We ran HSE on Zr substituting for Ti (site 2 of 3) in SrPb2Ti3O9 (Pm) (1 in 6) and found that its calculated maximum gap around the Fermi energy is 3.464 eV and its calculated energy gap between occupied and unoccupied states is 3.464 eV.
When a (010)-oriented surface of Ba₂TiS₃Se (Immm, No. 71) (slab thickness = 7.3 Å) is calculated with r²SCAN, the CBM depth below vacuum is 4.20 eV.
When a (10-10)-oriented surface of Au₂Cu (P-62m, No. 189) (slab thickness = 6.5 Å) is calculated with r²SCAN, the E_vac − EF is 5.03 eV.
When the (010) surface of Rb2Se5 (C2/m) (21.2 Å film) is calculated with DFT-LDA, the CBM depth below vacuum is 3.74 eV.